Computed values

rhombohedral Cd₂Hg₂Se₃Te in R3m, Sb substitutional on Te, substituted fraction x = 1/4 by DFT-PBEsol (remark: doubtful: the moment doesn't fit the electron count, so bands are partly filled on this k-mesh) => net spin moment of the cell 0.632 μB, largest spin moment on one atom 0.123 μB
trigonal MnIr₃Al₂ in P-3m1, Ge substitutional on Al, substituted fraction x = 1/12 by r²SCAN+rVV10 (remark: doubtful) => net spin moment of the cell 26.04 μB
orthorhombic tantalum dioxyfluoride in Imma, neutral O monovacancy (site 1 of 2), 32-atom supercell by DFT-PBEsol (remark: doubtful: the cell isn't fully relaxed) => net spin moment of the cell 0.974 μB, largest spin moment on one atom 0.050 μB
cubic magnesium peroxide, Co substitutional on Mg, substituted fraction x = 1/16 by LDA+U => net spin moment of the cell 3 μB, largest spin moment on one atom 2.661 μB
orthorhombic SnGeSi₆ in Pmm2, neutral Si monovacancy (site 3 of 6), 32-atom supercell by DFT-r2SCAN => net spin moment of the cell 0.036 μB, largest spin moment on one atom 0.006 μB
orthorhombic strontium yttrium oxide in Cmcm, Na substitutional on Sr, substituted fraction x = 1/4 by r²SCAN+D3(BJ) => net spin moment of the cell 1 μB, largest spin moment on one atom 0.136 μB
triclinic MgFePO₅ in P1, neutral Fe monovacancy, 32-atom supercell by DFT (LDA) => net spin moment of the cell 4 μB, largest spin moment on one atom 3.148 μB
trigonal PbZnS₂ in P3m1, neutral Pb monovacancy (4-fold site), 32-atom supercell by DFT (LDA) (remark: doubtful) => net spin moment of the cell 0.444 μB, largest spin moment on one atom 0.148 μB
zinc-blende aluminum antimonide, Ru substitutional on Al, substituted fraction x = 1/16 by DFT-HSE06 => net spin moment of the cell 1 μB, largest spin moment on one atom 0.516 μB
chalcopyrite zinc silicon phosphide, Pb substitutional on Zn, substituted fraction x = 1/8 by DFT-r2SCAN (remark: doubtful) => net spin moment of the cell 0.221 μB, largest spin moment on one atom 0.025 μB
trigonal In₄Al₂As₅Sb in P3m1, neutral In-on-As antisite defect (site 1 of 5), 36-atom supercell by DFT-PBEsol (remark: doubtful: the moment doesn't fit the electron count, so bands are partly filled on this k-mesh) => net spin moment of the cell 0.782 μB, largest spin moment on one atom 0.106 μB
orthorhombic CsLiCu₂Br₄ in I222, neutral Cu monovacancy, 32-atom supercell by DFT-r2SCAN (remark: doubtful: the moment doesn't fit the electron count, so bands are partly filled on this k-mesh) => net spin moment of the cell 0.619 μB, largest spin moment on one atom 0.419 μB